Computed values

Crystal, Symmetry, System, Theory, Remark, Result
"polar orthorhombic (Pca2_1) ZrO2, Al on 6.25% of cation sites, compensating O vacancies on 1.56% of O sites, uncompensated O vacancies on 3.12% of O sites", -, "cell and ions relaxed to zero stress, single Zr30Al2O61 SQS cell, single-domain state, 1 along the long axis, 3 along P measured from the fluorite phase", r2SCAN+rVV10, not checked against measurements, "piezoelectric constant d33 -2.3 pm/V; piezoelectric constant d31 0.2 pm/V; piezoelectric constant d32 -2.6 pm/V; piezoelectric constant d15 -1.0 pm/V; piezoelectric constant d24 14.8 pm/V; piezoelectric constant d33,f of a clamped film (along c) -3.17 pm/V"
hexagonal lanthanum oxide, "P-3m1, No. 164", "complex formed by N substituting for O and a H interstitial, lowest-energy structure taken separately for each charge", HSE06, not checked against measurements, relaxation volume (charge 0) 5.7 Å³; slope of the formation energy with tensile biaxial strain in the (001) plane (charge 0) -64 meV/%; slope of the formation energy with tensile strain under uniaxial stress along [100] (charge 0) -11 meV/%
EtCOOH adsorbed on α-quartz SiO2(0001) with 9.7 geminal silanols per nm², -, "coverage 0.70 per nm², intact", HSE06-D3//r2SCAN+rVV10, the same calculation in r2SCAN+rVV10 missed its lab check, adsorption energy (negative if bound) -0.74 eV
4H-SiC, P63mc, "Nb on C's site, 4H polytype, quasi-cubic (k) C site, charge +1, Nb relaxed off the site, no free-carrier scattering, averaged over directions", r2SCAN + T-matrix and Boltzmann transport, this method missed its lab check on dopants that give free carriers; the defect's scattering is probably a little low, lattice thermal conductivity at 300 K (1e17 defects/cm³) 425 W/(m K); lattice thermal conductivity at 300 K (1e18 defects/cm³) 397 W/(m K); lattice thermal conductivity at 300 K (1e19 defects/cm³) 284 W/(m K); lattice thermal conductivity at 300 K (1e20 defects/cm³) 132 W/(m K)
zircon-type hafnium silicate, -, "oxygen–silicon divacancy, charge -3, spin 1/2, about Cs symmetry, nucleus: O with 2 Hf at 1.92 to 1.98 Å, 4.51 Å from the atom with the most spin", HSE06, -, net p spin on the atom (in its PAW sphere) 0.011 electrons
"fluorinated α-Al2O3(0001), with 15.3 bridging F per nm²", -, "etch step *AlF3 + *O + HF(g) + H2O(g) → *AlF3-F + *O-H + H2O(g) (HF splitting its H-F bond over AlF3 and O, with H2O as the proton's relay), simulation box with 1.37 nm² in-plane area", r2SCAN+rVV10, -, "highest occupied level of the slab (before the step, relative to vacuum) -9.32 eV; lowest unoccupied level of the slab (before the step, relative to vacuum) -1.61 eV"
η-MgZn2, P63/mmc, r2SCAN structure, PBEsol + Boltzmann transport with a constant relaxation time, the same calculation in r2SCAN missed its lab check on Hall coefficients for a constant mean free path; a component's sign depends on the scattering that is assumed, ordinary weak-field Hall coefficient at 295 K (negative if electron-like) (field along a) 6.66 ×10⁻¹⁰ m³/C; ordinary weak-field Hall coefficient at 295 K (negative if electron-like) (field along c) 2.53 ×10⁻¹⁰ m³/C; ordinary weak-field Hall coefficient at 295 K (negative if electron-like) (averaged over directions) 5.28 ×10⁻¹⁰ m³/C
planar-constrained hexagonal h-GaN with 12.5% of the cations replaced by Mg and 12.5% by Zr, -, "fully relaxed Ga36Mg6Zr6N48 supercell, one special quasi-random structure", r2SCAN+rVV10, not checked against measurements, energy relative to the wurtzite phase 274.4 meV per formula unit
wurtzite-type AlN with lanthanum substituted on 8.33% of the cation sites, -, "(0001) film, 0% biaxial strain, Al44La4N48 SQS cell, homogeneous polarization switching via the h-BN-like structure", HSE06 on r2SCAN+rVV10 geometries, -, computed band gap (at the transition state) 3.70 eV
"bare Si(100), with buckled dimers (p(2×2))", -, "Al atom (in C2H6Al; bonded to 2 C, and to 2 Si of the surface) of reacted AlMe3 (split into C2H6Al (on Si) and CH3 (on Si)), coverage 0.85 per nm²", PBEsol ΔSCF on r2SCAN+rVV10 geometries, not checked against measurements; other products may be lower, core-level Al 2p3/2 binding-energy shift (relative to Al bonded to 3 C in gaseous AlMe3) -2.05 eV
Ge (Fd-3m) doped with 1.85 at.% substitutional P (8.1×10²⁰ cm⁻³), -, "periodic neutral impurities, r2SCAN lattice of the undoped host, spin-orbit coupling neglected, conduction band minimum taken at the L point", LAK on r2SCAN geometries, not checked against measurements, "band velocity relative to the undoped band's (corrected for the array's band folding, at the Fermi surface) 0.95; spectral weight kept by the unfolded band (at the Fermi surface) 87 %; share of the band on P (at the Fermi surface) 8.0 %; share of the band on the replaced atom before doping (at the Fermi surface) 1.9 %"
CH3CH2CH2CH2(a) → CH3CH2CH2CH(a) + H(a) on the Al-terminated (110) face of Al3Ti, -, -, rev-vdW-DF2, -, C-H distance in the transition state (breaking bond) 1.70 Å; magnitude of the transition state's imaginary frequency (rigid slab) 790 cm-1; net Bader charge on the adsorbate in the transition state -1.72 e; zero-point correction to the forward barrier -0.18 eV
surface-hydroxylated m-HfO2(-111) (2.3 OH_t and 2.3 OH_br per nm²), -, "C atom (bonded to H, N and 2 C; one of 2 alike) of intact adsorbed SiH3(NiPr2), coverage = 0.76/nm2", PBEsol ΔSCF on r2SCAN+rVV10 geometries, not checked against measurements, "core-level C 1s binding-energy shift (relative to C bonded to H, N and 2 C in gaseous SiH3(NiPr2)) -0.87 eV"
Pt, Fm-3m, "free-standing 1.76 nm thick (100) film, 9 atomic layers, 300 K, current along [001]", RPBE on rescaled PBEsol geometries, not checked against measurements, ballistic conductance per width 36.7 G₀/nm; ballistic conductance per cross-sectional area 1.58 ×10¹⁵ S/m²; ratio to the bulk's ballistic conductance per area 0.769; ratio to the bulk's conductivity (at the same constant relaxation time) 0.579
tetragonal SrAg2Si2, "I4/mmm, No. 139", -, r²SCAN, not checked against measurements, share of the projected density of states at the Fermi level (Sr s orbitals) 1 %; share of the projected density of states at the Fermi level (Sr p orbitals) 1 %; share of the projected density of states at the Fermi level (Sr d orbitals) 7 %; share of the projected density of states at the Fermi level (Ag s orbitals) 4 %; share of the projected density of states at the Fermi level (Ag p orbitals) 6 %; share of the projected density of states at the Fermi level (Ag d orbitals) 11 %
the gas-phase addition WO2Cl2 + HI → WO(OH)Cl2I, -, -, transition-state theory with Eckart tunneling on r2SCAN-D4//ωB97X-D3(BJ), "not checked against measurements; part of the path wasn't followed, so the barrier may be higher; may be far slower at low pressure", "log10 of the rate constant in cm³ molecule⁻¹ s⁻¹ (100 °C, high-pressure limit) -17.9; log10 of the rate constant in cm³ molecule⁻¹ s⁻¹ (200 °C, high-pressure limit) -17.1; log10 of the rate constant in cm³ molecule⁻¹ s⁻¹ (300 °C, high-pressure limit) -16.4; log10 of the rate constant in cm³ molecule⁻¹ s⁻¹ (400 °C, high-pressure limit) -16.0"